Relaxed structures from a DFT study of these cases:
- an In dangling bond (backed by two P and one O) with Si in place of the In near the interface of HfO2 on In-terminated InP(001)
- an In dangling bond (backed by two P and one O) near the interface of HfO2 on In-terminated InP(001)

They can include metastable forms and reference structures, such as a clean host or a free molecule. Learned potentials proposed many of the starting structures, and made any amorphous part.

A periodic cell (HHf40In47O91P40Si, charge +2), relaxed in HSE06:
220
Lattice="11.8136 0 0 0 11.8136 0 -0.8021 0.7051 27.9106" pbc="T T T"
In 9.158 5.598 0.131
O 1.278 1.641 0.282
In -0.007 8.754 0.275
In 5.513 9.493 0.306
Si 8.762 0.842 0.476
In 11.67 3.288 0.817
In 2.764 0.181 1.15
P 7.189 4.579 1.51
P 7.487 10.886 1.474
P 10.1 7.489 1.615
P 4.192 7.702 1.566
P 1.46 4.965 1.712
P 4.34 1.964 1.852
P 1.098 10.389 1.959
P 9.994 1.812 2.064
In 5.729 6.185 2.99
In 8.677 9.134 3.051
In 5.869 0.332 3.177
In 11.639 6.18 3.24
In 2.734 3.426 3.275
In 2.795 9.002 3.3
In 11.53 0.183 3.396
In 8.459 3.352 3.381
P 7.162 7.667 4.524
P 1.275 1.775 4.634
P 4.293 10.634 4.588
P 10.105 4.741 4.71
P 4.304 4.813 4.673
P 10.038 10.503 4.734
P 7.146 1.754 4.816
P 1.257 7.63 4.763
In 2.752 0.267 6.113
In 8.597 6.221 6.145
In 5.696 9.097 6.107
In 8.625 0.215 6.231
In 11.564 3.191 6.166
In 5.632 3.264 6.212
In 2.758 6.168 6.209
In 11.585 9.104 6.224
P 4.158 1.757 7.628
P 1.226 4.684 7.612
P 7.144 4.719 7.649
P 10.083 7.632 7.648
P 4.212 7.67 7.649
P 7.148 10.527 7.644
P 1.261 10.62 7.621
P 10.125 1.686 7.656
In 5.648 0.231 9.042
In 2.661 3.217 9.116
In 8.613 3.177 9.095
In -0.262 6.14 9.118
In 2.678 9.105 9.132
In 5.64 6.159 9.158
In 8.622 9.067 9.166
In -0.235 12.02 9.181
P 7.132 1.658 10.533
P 4.177 10.61 10.534
P 1.204 1.762 10.61
P 10.084 4.64 10.563
P 4.079 4.718 10.613
P 1.175 7.63 10.61
P 7.15 7.587 10.631
P 10.143 10.468 10.662
In 5.574 3.13 11.918
In 5.627 9.114 11.992
In 8.59 11.945 12.02
In 2.703 12.079 12.001
In -0.222 3.281 12.111
In 8.605 6.038 12.093
In 2.554 6.164 12.176
In -0.296 8.939 12.284
P 10.034 1.706 13.417
P 7.012 4.543 13.421
P 4.196 1.69 13.538
P 4.135 7.739 13.498
P 7.088 10.509 13.535
P 1.328 10.579 13.489
P 0.999 4.809 13.738
P 10.01 7.353 13.728
In 2.861 3.454 14.718
In 11.362 11.871 14.706
In 8.321 2.9 14.819
In 5.608 6.138 14.768
In 8.408 8.889 14.988
In 2.986 9.408 15.041
In 5.783 12.113 14.997
O 10.191 10.188 15.174
O 3.987 5.097 15.616
In 10.993 6.009 15.779
O 7.186 1.52 15.914
O 9.479 4.318 15.894
O 7.06 7.164 15.886
O 4.47 10.682 15.98
H 2.196 8.932 16.491
O 2.502 3.071 16.767
O -0.429 7.925 16.754
O -0.226 11.831 16.773
O 0.899 5.624 17.149
O 8.583 9.053 17.145
Hf 10.696 9.86 17.052
Hf 3.059 5.092 17.415
O 5.017 1.16 17.655
O 6.95 3.618 17.717
Hf 8.883 4.09 17.782
O 6.776 11.241 17.782
O 9.077 2.049 17.915
O 2.939 7.09 17.877
Hf 7.141 7.412 17.862
Hf 4.796 10.861 17.927
O -0.029 2.779 18.012
O 10.228 5.748 17.957
Hf 7.063 1.519 18.129
Hf 3.338 2.015 18.246
O 5.756 8.813 18.235
Hf 0.926 7.535 18.254
O 0.584 9.536 18.338
O 9.719 11.119 18.313
Hf 10.884 1.063 18.398
O 4.335 3.861 18.366
O 5.444 6.328 18.424
O 2.889 11.779 18.438
Hf 0.021 4.522 18.816
O 7.807 5.599 18.928
Hf 8.07 10.186 19.012
O 1.986 4.816 19.222
Hf 5.941 4.544 19.43
Hf 4.2 7.675 19.419
O 8.466 7.977 19.388
O 9.877 4.112 19.601
O 3.956 9.784 19.553
Hf 1.837 10.427 19.69
O 0.4 11.868 19.654
O 6.269 2.571 19.861
O -0.255 6.862 19.917
O 7.677 12.255 19.888
Hf 9.462 6.319 20.004
O 2.103 8.187 19.972
O 3.031 2.458 20.181
O 4.072 5.595 20.542
O 10.356 1.466 20.558
O 6.774 9.79 20.628
O 9.472 10.143 20.604
O 4.958 12.095 20.718
O 0.243 4.052 20.826
Hf 2.256 4.271 21.169
Hf 10.927 11.448 21.289
Hf 6.711 1.354 21.385
O 4.82 7.983 21.386
O 0.509 9.872 21.392
Hf 4.951 10.201 21.443
Hf 10.188 3.275 21.468
O 6.428 4.962 21.494
O 2.781 11.078 21.543
O 9.22 5.166 21.712
Hf 0.938 7.777 21.723
Hf 3.309 1.235 21.778
O 8.188 2.694 22.107
Hf 8.203 9.835 22.108
O 1.884 2.648 22.347
Hf 4.95 6.122 22.315
O 1.767 5.958 22.378
O 8.228 7.911 22.479
O 4.936 2.051 22.562
O 6.701 11.335 22.617
O 0.411 12.226 22.699
O 9.669 11.126 22.88
O -0.485 7.673 22.985
O 2.272 8.738 23.006
O 3.824 4.507 23.109
Hf 7.766 4.537 23.129
O 11.061 3.333 23.334
Hf 1.596 10.637 23.318
O 4.579 10.189 23.443
O 6.483 6.054 23.834
O 2.77 0.822 23.851
Hf 0.681 2.028 23.957
O 3.998 6.762 24.113
O 6.413 3.28 24.27
O 9.018 5.796 24.294
O 8.041 9.741 24.259
Hf 4.458 2.968 24.36
Hf 2.154 5.638 24.393
O -0.072 9.959 24.383
Hf 8.042 7.652 24.452
Hf 6.263 10.75 24.598
O 2.053 3.55 24.712
O 8.793 3.26 24.83
O 5.968 8.465 24.762
Hf 3.699 8.762 24.777
Hf 9.851 10.711 24.848
O 10.786 0.838 24.862
O 0.113 5.808 24.862
Hf -0.144 7.952 24.947
O 5.392 0.957 25.09
Hf 10.346 4.537 25.161
O 2.465 10.361 25.16
O 7.934 11.933 25.21
O 1.931 7.536 25.252
O 9.767 8.459 25.413
Hf 7.453 1.989 25.502
Hf 5.475 6.507 25.677
Hf 3.437 12.069 25.816
O -0.195 3.105 25.939
O 1.372 1.119 26.035
O 4.962 4.589 26.007
O 4.851 10.428 26.12
O 3.657 2.372 26.368
O 7.327 6.84 26.365
O 4.135 7.691 26.598
Hf -0.648 1.092 26.728
Hf 1.789 3.232 26.694
O 2.213 5.171 26.739
O 10.542 10.984 26.849
O 0.287 8.158 27.091
O 9.079 1.486 27.206
O 9.801 4.988 27.166
O 6.788 2.34 27.507
In 2.109 7.163 27.491
O 3.264 11.682 27.812
In 5.021 3.617 27.868

A periodic cell (HHf40In47O91P40Si), relaxed in HSE06:
220
Lattice="11.8136 0 0 0 11.8136 0 -0.8021 0.7051 27.9106" pbc="T T T"
In 5.776 2.95 -0.001
O 4.287 10.944 0.015
O 1.053 1.874 0.209
In 9.254 5.387 0.263
In 11.696 8.739 0.289
In 5.642 9.418 0.389
Si 8.747 0.91 0.497
In 11.474 3.535 0.841
In 2.685 0.12 0.917
P 6.951 4.689 1.542
P 7.476 10.963 1.526
P 4.129 7.747 1.592
P 9.925 7.63 1.657
P 4.156 1.952 1.768
P 1.423 5.065 1.772
P 1.023 10.438 1.918
P 9.944 1.858 2.1
In 5.747 0.396 3.12
In 5.56 6.193 3.056
In 8.69 9.268 3.126
In 11.515 6.308 3.183
In 8.334 3.428 3.292
In 2.665 3.456 3.25
In 2.712 9.082 3.283
In 11.469 0.223 3.373
P 7.085 7.726 4.513
P 1.201 1.82 4.637
P 4.224 10.684 4.595
P 4.177 4.824 4.75
P 10.013 4.79 4.66
P 7.048 1.813 4.78
P 1.176 7.7 4.765
P 10.008 10.611 4.833
In 2.682 0.317 6.1
In 11.467 3.249 6.12
In 8.52 6.267 6.103
In 5.633 9.131 6.092
In 8.53 0.312 6.227
In 5.568 3.294 6.22
In 2.641 6.217 6.215
In 11.534 9.154 6.251
P 4.094 1.786 7.646
P 1.128 4.715 7.62
P 10.016 7.656 7.646
P 7.082 10.573 7.641
P 10.053 1.753 7.666
P 7.087 4.76 7.653
P 4.139 7.705 7.651
P 1.214 10.669 7.651
In 5.584 0.258 9.041
In 8.55 3.229 9.1
In 2.588 3.253 9.101
In 5.573 6.193 9.143
In 11.475 6.17 9.119
In 2.627 9.14 9.136
In 8.559 9.102 9.142
In 11.51 0.256 9.169
P 7.077 1.683 10.536
P 1.151 1.793 10.62
P 4.017 4.74 10.614
P 10.03 4.668 10.587
P 7.098 7.614 10.626
P 1.122 7.65 10.613
P 4.131 10.635 10.551
P 10.089 10.491 10.653
In 5.514 3.148 11.911
In 5.588 9.137 11.993
In 8.534 11.958 12.008
In 2.653 12.104 12
In -0.275 3.301 12.119
In 8.554 6.072 12.093
In 2.503 6.186 12.175
In -0.346 8.96 12.273
P 9.996 1.7 13.411
P 6.971 4.552 13.407
P 4.156 1.698 13.548
P 4.098 7.752 13.496
P 7.052 10.519 13.547
P 1.296 10.587 13.489
P 9.978 7.366 13.728
P 0.962 4.816 13.754
In 2.83 3.463 14.731
In 11.326 11.869 14.704
In 8.272 2.892 14.792
In 5.587 6.158 14.751
In 8.387 8.902 14.995
In 2.961 9.42 15.046
In 5.744 12.117 15.016
O 10.17 10.184 15.186
O 3.986 5.092 15.6
O 9.457 4.29 15.842
In 11.01 6.005 15.763
O 7.175 1.504 15.909
O 7.04 7.175 15.873
O 4.461 10.661 16.003
H 2.167 8.913 16.479
O -0.401 7.915 16.743
O 2.529 3.068 16.78
O -0.211 11.797 16.763
O 0.952 5.621 17.133
O 8.593 9.025 17.148
Hf 10.712 9.838 17.055
Hf 3.118 5.093 17.427
O 5.039 1.135 17.647
O 6.971 3.583 17.717
Hf 8.902 4.057 17.736
O 6.795 11.216 17.795
O 9.095 2.014 17.898
O 10.256 5.706 17.874
O 2.98 7.092 17.873
Hf 7.161 7.389 17.855
O -0.012 2.75 17.981
Hf 4.814 10.839 17.953
Hf 7.081 1.493 18.142
Hf 0.962 7.518 18.246
Hf 3.368 1.999 18.252
O 5.79 8.792 18.262
O 0.615 9.518 18.34
O 9.742 11.083 18.328
Hf 10.907 1.034 18.395
O 4.375 3.837 18.364
O 5.461 6.298 18.405
O 2.921 11.762 18.454
Hf 0.064 4.504 18.776
O 7.838 5.574 18.892
Hf 8.083 10.153 19.04
O 2.03 4.797 19.203
Hf 5.973 4.526 19.441
Hf 4.23 7.647 19.442
O 8.486 7.944 19.385
O 9.914 4.098 19.539
O 3.977 9.759 19.569
O 0.437 11.843 19.639
Hf 1.864 10.395 19.712
O 6.276 2.544 19.862
O -0.236 6.804 19.859
O 7.689 12.231 19.898
Hf 9.497 6.284 19.976
O 2.13 8.149 19.975
O 3.087 2.428 20.185
O 10.365 1.41 20.509
O 4.12 5.589 20.532
O 9.483 10.097 20.616
O 6.799 9.762 20.654
O 4.975 12.066 20.724
O 0.278 4.022 20.773
Hf 2.289 4.282 21.157
Hf 10.958 11.394 21.275
Hf 6.715 1.325 21.398
Hf 10.17 3.229 21.383
O 4.839 7.97 21.402
O 0.546 9.838 21.362
O 6.459 4.943 21.485
Hf 4.978 10.171 21.486
O 2.828 11.041 21.587
O 9.244 5.138 21.66
Hf 3.332 1.212 21.793
Hf 1.006 7.761 21.766
O 8.204 2.669 22.047
Hf 8.231 9.81 22.15
O 1.947 2.652 22.32
Hf 4.993 6.101 22.349
O 1.849 5.943 22.368
O 8.236 7.898 22.52
O 4.936 1.99 22.614
O 6.721 11.312 22.63
O 0.462 12.18 22.633
O 9.725 11.088 22.886
O -0.45 7.672 22.978
O 3.889 4.497 23.109
Hf 7.796 4.507 23.144
O 2.286 8.719 23.054
O 11.112 3.247 23.168
Hf 1.639 10.625 23.383
O 4.636 10.136 23.486
O 6.519 6.012 23.845
Hf 0.722 2.014 23.854
O 2.666 0.792 23.953
O 4.057 6.771 24.136
O 9.074 5.76 24.231
O 6.447 3.262 24.28
O 8.08 9.728 24.299
Hf 4.468 2.96 24.438
Hf 2.266 5.608 24.443
O -0.008 9.914 24.407
Hf 8.102 7.612 24.509
Hf 6.309 10.747 24.637
O 8.857 3.201 24.715
O 2.189 3.511 24.715
O 0.243 5.785 24.725
O 6.04 8.413 24.826
O 10.978 0.73 24.863
Hf 3.766 8.732 24.881
Hf 9.923 10.676 24.873
Hf 10.482 4.472 24.96
Hf -0.077 7.906 24.966
O 5.404 0.926 25.13
O 2.529 10.342 25.22
O 7.979 11.959 25.175
O 1.993 7.521 25.336
O 9.83 8.442 25.398
Hf 7.514 2.009 25.518
O -0.002 2.914 25.653
Hf 5.561 6.482 25.742
Hf 3.504 12.023 25.944
O 4.929 4.562 25.971
O 4.925 10.376 26.163
O 3.663 2.341 26.391
O 7.421 6.727 26.388
O 1.469 0.941 26.609
Hf 1.763 3.216 26.724
O 2.197 5.156 26.748
O 4.21 7.65 26.658
Hf -0.657 1.143 26.762
O 10.235 4.782 26.814
O 10.491 11.011 26.866
O 0.253 8.176 27.101
O 9.051 1.523 27.202
O 6.782 2.406 27.512
In 2.048 7.132 27.581

A periodic cell (HHf40In47O91P40Si, charge +1, net moment 1 μB), relaxed in HSE06:
220
Lattice="11.8136 0 0 0 11.8136 0 -0.8021 0.7051 27.9106" pbc="T T T"
O 1.087 1.841 0.242
In 9.238 5.467 0.167
In 11.746 8.739 0.291
In 5.642 9.406 0.355
Si 8.759 0.882 0.495
In 2.72 0.11 0.917
In 11.581 3.419 0.869
P 7.075 4.638 1.516
P 7.499 10.928 1.508
P 9.999 7.554 1.631
P 4.167 7.718 1.582
P 4.194 1.949 1.759
P 1.432 5.048 1.76
P 1.057 10.428 1.917
P 9.952 1.852 2.096
In 5.646 6.182 3.025
In 5.776 0.371 3.113
In 8.696 9.209 3.095
In 2.694 3.444 3.249
In 11.558 6.262 3.222
In 8.376 3.399 3.346
In 2.749 9.056 3.279
In 11.503 0.217 3.376
P 7.121 7.703 4.515
P 1.233 1.809 4.634
P 4.25 10.667 4.583
P 4.233 4.816 4.708
P 10.046 4.772 4.689
P 7.066 1.782 4.782
P 1.21 7.684 4.76
P 10.029 10.574 4.785
In 2.71 0.299 6.101
In 11.506 3.227 6.141
In 8.548 6.253 6.126
In 5.657 9.12 6.091
In 8.563 0.274 6.216
In 5.588 3.281 6.216
In 2.69 6.199 6.201
In 11.556 9.142 6.24
P 4.115 1.775 7.638
P 1.169 4.708 7.611
P 7.105 4.743 7.649
P 4.167 7.693 7.642
P 10.044 7.652 7.645
P 7.107 10.557 7.634
P 1.233 10.655 7.638
P 10.075 1.726 7.656
In 5.609 0.248 9.037
In 2.613 3.241 9.104
In 8.573 3.21 9.095
In 5.595 6.181 9.145
In 11.505 6.161 9.115
In 2.647 9.127 9.13
In 8.581 9.091 9.148
In 11.532 0.239 9.171
P 7.096 1.674 10.532
P 4.148 10.626 10.541
P 1.167 1.783 10.613
P 4.038 4.734 10.61
P 10.05 4.659 10.573
P 1.141 7.644 10.609
P 7.116 7.605 10.623
P 10.107 10.483 10.654
In 5.533 3.142 11.909
In 5.601 9.129 11.989
In 8.553 11.954 12.009
In 2.669 12.095 11.996
In -0.258 3.295 12.114
In 8.571 6.059 12.089
In 2.519 6.177 12.173
In -0.329 8.953 12.273
P 10.007 1.703 13.41
P 6.983 4.549 13.408
P 4.167 1.696 13.54
P 4.109 7.749 13.493
P 7.063 10.516 13.539
P 1.305 10.585 13.487
P 0.973 4.814 13.748
P 9.987 7.363 13.726
In 2.838 3.458 14.725
In 11.336 11.87 14.702
In 8.285 2.893 14.796
In 5.591 6.151 14.751
In 8.392 8.9 14.99
In 2.966 9.416 15.041
In 5.754 12.116 15.002
O 10.174 10.188 15.182
O 3.984 5.095 15.606
In 11 6.011 15.765
O 7.171 1.512 15.911
O 9.459 4.301 15.855
O 7.04 7.171 15.878
O 4.457 10.672 15.992
H 2.178 8.915 16.482
O -0.414 7.924 16.748
O 2.517 3.069 16.777
O -0.221 11.812 16.766
O 0.929 5.627 17.137
O 8.582 9.039 17.146
Hf 10.703 9.85 17.053
Hf 3.091 5.095 17.419
O 5.024 1.146 17.655
O 6.956 3.597 17.719
Hf 8.889 4.073 17.745
O 6.781 11.226 17.793
O 9.082 2.03 17.902
O 10.24 5.726 17.898
O 2.959 7.091 17.881
Hf 7.144 7.402 17.855
Hf 4.799 10.848 17.941
O -0.027 2.765 17.987
Hf 7.069 1.503 18.135
Hf 0.944 7.53 18.25
O 5.763 8.802 18.25
Hf 3.352 2.008 18.256
O 0.602 9.53 18.343
O 9.727 11.1 18.321
Hf 10.893 1.048 18.392
O 4.354 3.85 18.369
O 5.448 6.313 18.425
O 2.904 11.771 18.453
Hf 0.042 4.516 18.784
O 7.822 5.588 18.898
Hf 8.074 10.167 19.027
O 2.008 4.799 19.205
Hf 5.961 4.531 19.433
Hf 4.213 7.662 19.438
O 8.471 7.962 19.384
O 9.894 4.109 19.553
O 3.965 9.774 19.571
O 0.418 11.856 19.645
Hf 1.849 10.412 19.71
O 6.265 2.552 19.864
O -0.247 6.829 19.879
O 7.678 12.241 19.897
Hf 9.479 6.304 19.979
O 2.116 8.167 19.98
O 3.063 2.44 20.195
O 10.354 1.437 20.523
O 4.083 5.592 20.547
O 6.786 9.774 20.646
O 9.477 10.119 20.61
O 4.959 12.082 20.737
O 0.258 4.037 20.788
Hf 2.271 4.284 21.154
Hf 10.943 11.422 21.279
Hf 6.706 1.334 21.393
Hf 10.167 3.255 21.4
O 4.83 7.973 21.401
O 0.527 9.855 21.383
O 6.439 4.943 21.488
Hf 4.965 10.186 21.472
O 2.802 11.06 21.584
O 9.219 5.153 21.669
Hf 3.307 1.224 21.803
Hf 0.983 7.777 21.759
O 8.194 2.679 22.067
Hf 8.224 9.821 22.131
O 1.912 2.663 22.334
Hf 4.973 6.106 22.336
O 1.809 5.946 22.387
O 8.245 7.9 22.495
O 4.92 2.004 22.616
O 6.719 11.322 22.627
O 0.438 12.214 22.647
O 9.708 11.102 22.889
O -0.457 7.658 22.993
O 2.282 8.738 23.044
O 3.86 4.499 23.125
Hf 7.783 4.509 23.131
O 11.068 3.303 23.224
Hf 1.613 10.644 23.374
O 4.618 10.159 23.473
O 6.511 6.021 23.835
Hf 0.675 2.055 23.871
O 2.659 0.802 23.954
O 4.035 6.762 24.128
O 6.441 3.26 24.281
O 9.06 5.755 24.257
O 8.072 9.724 24.28
Hf 4.467 2.968 24.421
Hf 2.22 5.609 24.423
O -0.03 9.921 24.405
Hf 8.081 7.622 24.473
Hf 6.301 10.742 24.62
O 2.134 3.512 24.725
O 8.843 3.2 24.769
O 0.18 5.772 24.818
O 6.021 8.42 24.788
Hf 3.74 8.743 24.835
O 10.969 0.749 24.878
Hf 9.9 10.677 24.87
Hf -0.101 7.913 24.968
O 5.417 0.921 25.124
Hf 10.408 4.488 25.081
O 2.509 10.344 25.211
O 7.981 11.939 25.19
O 1.971 7.511 25.299
O 9.806 8.439 25.405
Hf 7.49 1.986 25.518
O -0.062 2.965 25.736
Hf 5.529 6.489 25.709
Hf 3.503 12.022 25.915
O 4.941 4.569 25.984
O 4.912 10.37 26.139
O 3.672 2.344 26.368
O 7.391 6.762 26.369
O 1.473 0.955 26.596
O 4.184 7.66 26.63
Hf 1.786 3.213 26.727
Hf -0.647 1.109 26.775
O 2.203 5.15 26.767
O 10.497 10.991 26.866
O 9.959 4.876 26.987
O 0.275 8.166 27.099
O 9.071 1.506 27.212
O 6.79 2.375 27.512
In 2.085 7.142 27.549
In 5.001 3.642 27.899
O 3.494 11.644 27.903
